DFT results

Formula, System, Functional, Remark, Share of the conduction band minimum on layer 2 from the bottom [%], Share of the conduction band minimum on layer 3 from the bottom [%]
"a stack of MoS2, WS2 and WS2 (bottom to top) in AbA BcB AbA stacking", "sites lettered from the bottom, anions in capitals, strained to a common lattice", rev-vdW-DF2 with spin-orbit coupling, not checked against measurements, 0.00, 0.00
"vdW trilayer of MoSe2 (AbA, bottom), WSe2 (CaC, middle) and MoSe2 (AbA, top)", "sites lettered from the bottom, anions in capitals, strained to a common lattice", HSE06 on r²SCAN+rVV10 geometries, not checked against measurements, 0.00, 50
3-layer stack of H-MoTe2 in AbA BcB AbA stacking, "sites lettered from the bottom, anions in capitals", r²SCAN+rVV10, not checked against measurements, 41, 30